We ran ωB97X-D3(BJ) on gaseous B(SMe)3⁺ (doublet, cation of: tris(methanethiolato)borane) and found that its shortest B-S distance (center to ligand) is 1.767 Å, its longest B-S distance (center to ligand) is 1.851 Å, its smallest S-B-S angle is 117 degrees and its largest S-B-S angle is 126 degrees.